Calculated properties

DFT-r2SCAN run on skutterudite iridium triarsenide finished: lattice constant a = 8.514 Å; vs experiment: a = 8.467 Å (skutterudite, 298 K)
DFT-r2SCAN run on Mg7Sb in #187, indium incorporated on the magnesium sublattice (site 2 of 3), 1/42 substitution finished: lattice constant a = 6.267 Å, lattice constant c = 5.348 Å, mean distance from the doped site to its 12 nearest neighbours = 3.221 Å, change in volume per atom = 0.528 %
DFT-HSE06 run on LuGaB2O6 in R-3, N substituting for O, 16.7% N finished: lattice constant a = 4.784 Å, lattice constant c = 15.54 Å, mean distance from the doped site to its nearest neighbour = 1.450 Å, change in volume per atom = 2.620 %
DFT-r2SCAN run on AgSn in I4/m finished: lattice constant a = 10.71 Å, lattice constant c = 3.147 Å, density = 8.345 g/cm³, mean distance to the nearest neighbour = 2.885 Å, shortest distance between two atoms = 2.859 Å
DFT-r2SCAN run on SrYSb in I4/mmm finished: lattice constant a = 4.834 Å, lattice constant c = 17.25 Å, density = 4.916 g/cm³, mean distance to the nearest neighbour = 3.316 Å, shortest distance between two atoms = 3.258 Å
DFT-r2SCAN run on HfZrCGe in #187 finished: lattice constant a = 3.316 Å, lattice constant c = 13.60 Å
DFT-r2SCAN run on CsCl-type cobalt monoaluminide, hafnium incorporated on the aluminum sublattice, 1/16 substitution finished: lattice constant a = 2.847 Å, mean distance from the doped site to its 8 nearest neighbours = 2.514 Å, change in volume per atom = 2.507 %
DFT-r2SCAN run on Co2WSi3 in #115, molybdenum incorporated on the tungsten sublattice, 1/4 substitution finished: lattice constant a = 3.843 Å, lattice constant c = 5.435 Å, mean distance from the doped site to its 4 nearest neighbours = 2.346 Å, change in volume per atom = -0.096 %
DFT-PBEsol run on ZnSc2SnN4 in Pm finished: lattice constant a = 5.304 Å, lattice constant b = 3.463 Å, lattice constant c = 6.010 Å, density = 4.964 g/cm³, mean distance to the nearest neighbour = 2.051 Å, β of the conventional cell = 90.06 °
DFT-r2SCAN run on Sr4Ti4O11 in Pmm2, N substituting for O (site 1 of 5), 1 in 22 finished: lattice constant a = 5.539 Å, lattice constant b = 7.825 Å, lattice constant c = 5.542 Å, mean distance from the doped site to its 2 nearest neighbours = 1.908 Å, change in volume per atom = 0.151 %
DFT-r2SCAN run on YGa5Al in #123 finished: lattice constant a = 4.519 Å, lattice constant c = 6.652 Å
DFT-r2SCAN run on KIrTe2 in #12 finished: lattice constant a = 7.125 Å, lattice constant b = 4.115 Å, lattice constant c = 8.056 Å, density = 7.160 g/cm³, mean distance to the nearest neighbour = 2.900 Å, mean distance from Te to its 3 nearest neighbours = 2.702 Å
DFT-PBEsol run on Mn2Fe2Ni3 in I4mm, Cu substituting for Ni (next to 4 Mn and 8 Ni), 16.7% Cu (remark: doubtful) finished: lattice constant a = 2.444 Å, lattice constant c = 24.69 Å, mean distance from the doped site to its 12 nearest neighbours = 2.481 Å, change in volume per atom = 1.133 %
DFT-HSE06 run on fergusonite yttrium orthoniobate in #15, germanium incorporated on the oxygen sublattice (4-fold site), 1/16 substitution finished: lattice constant a = 7.163 Å, lattice constant b = 11.22 Å, lattice constant c = 4.987 Å, mean distance from the doped site to its nearest neighbour = 1.987 Å, change in volume per atom = 5.857 %
DFT-PBEsol run on Sc3SnO in #12, bismuth incorporated on the tin sublattice, 1/6 substitution finished: lattice constant a = 8.668 Å, lattice constant b = 8.685 Å, lattice constant c = 4.561 Å, mean distance from the doped site to its 12 nearest neighbours = 3.156 Å, change in volume per atom = 0.881 %
DFT-r2SCAN run on V2SnO6 in #162 finished: lattice constant a = 4.886 Å, lattice constant c = 4.519 Å
DFT-r2SCAN run on chalcopyrite CdGeAs2 in I-42d, Ir substituting for Ge, 1 in 8 finished: lattice constant a = 5.987 Å, lattice constant c = 11.27 Å, mean distance from the doped site to its 4 nearest neighbours = 2.355 Å, change in volume per atom = -0.017 %
DFT-PBEsol run on TbNi2B2C in #139 finished: lattice constant a = 3.489 Å, lattice constant c = 10.33 Å, density = 8.185 g/cm³, mean distance to the nearest neighbour = 1.843 Å, shortest distance between two atoms = 1.493 Å; vs experiment: a = 3.545, c = 10.45 Å (90 K)
DFT-r2SCAN run on NaAg2AlF6 in #148, strontium incorporated on the sodium sublattice, 1/4 substitution finished: lattice constant a = 5.681 Å, lattice constant c = 13.81 Å, mean distance from the doped site to its 6 nearest neighbours = 2.394 Å, change in volume per atom = 4.006 %
DFT-r2SCAN run on NiAs-type ScTe in P63/mmc, V substituting for Sc, 1 in 24 finished: lattice constant a = 4.159 Å, lattice constant c = 6.843 Å, mean distance from the doped site to its 6 nearest neighbours = 2.894 Å, change in volume per atom = -0.323 %
DFT-r2SCAN run on La8Rh5Co in #82, ruthenium incorporated on the rhodium sublattice (site 1 of 2), 1/10 substitution finished: lattice constant a = 8.879 Å, lattice constant c = 9.066 Å, mean distance from the doped site to its 4 nearest neighbours = 2.778 Å, change in volume per atom = -0.285 %
DFT-r2SCAN run on Ga5Al2Sb7 in #8 finished: lattice constant a = 7.526 Å, lattice constant b = 4.344 Å, lattice constant c = 24.96 Å
DFT-HSE06 run on Sb4O5Cl2 in #14, bromine incorporated on the chlorine sublattice, 1/8 substitution finished: lattice constant a = 6.371 Å, lattice constant b = 5.177 Å, lattice constant c = 13.90 Å, mean distance from the doped site to its nearest neighbour = 3.100 Å, change in volume per atom = 0.718 %
DFT-r2SCAN run on Sc3As2Te in #194 finished: lattice constant a = 3.954 Å, lattice constant c = 19.53 Å
DFT-r2SCAN run on Zr2Ta4C5Si in #6, manganese incorporated on the tantalum sublattice (6-fold site), 1/8 substitution finished: lattice constant a = 5.634 Å, lattice constant b = 3.200 Å, lattice constant c = 8.656 Å, mean distance from the doped site to its 6 nearest neighbours = 2.356 Å, change in volume per atom = 0.111 %
DFT-r2SCAN run on TaWMo4Al2 in #166 finished: lattice constant a = 4.456 Å, lattice constant c = 21.87 Å, density = 10.63 g/cm³, mean distance to the nearest neighbour = 2.707 Å, shortest distance between two atoms = 2.691 Å
DFT-r2SCAN run on Sr2TiAlO6 in #225, yttrium incorporated on the strontium sublattice, 1/8 substitution finished: lattice constant a = 7.677 Å, mean distance from the doped site to its 12 nearest neighbours = 2.646 Å, change in volume per atom = -1.000 %
DFT-r2SCAN run on NiAs-type TiSe in P63/mmc, S substituting for Se, 1 in 18 finished: lattice constant a = 3.423 Å, lattice constant c = 6.719 Å, mean distance from the doped site to its 6 nearest neighbours = 2.481 Å, change in volume per atom = -0.641 %
DFT-r2SCAN run on NaLiSn2Br6 in #146, bismuth incorporated on the tin sublattice (site 1 of 2), 1/6 substitution finished: lattice constant a = 7.409 Å, lattice constant c = 20.21 Å, mean distance from the doped site to its 6 nearest neighbours = 3.073 Å, change in volume per atom = -1.354 %
DFT-r2SCAN run on Cs2OsCl5Br in #107 finished: lattice constant a = 7.379 Å, lattice constant c = 10.34 Å, density = 4.208 g/cm³, mean distance to the nearest neighbour = 2.660 Å, shortest distance between two atoms = 2.342 Å
DFT-r2SCAN run on Pd5S2 in #15 finished: lattice constant a = 13.50 Å, lattice constant b = 5.825 Å, lattice constant c = 5.488 Å, density = 9.278 g/cm³, mean distance to the nearest neighbour = 2.348 Å, β of the conventional cell = 98.53 °
DFT-PBEsol run on Co4Pd2Ni in #160 finished: lattice constant a = 2.570 Å, lattice constant c = 43.37 Å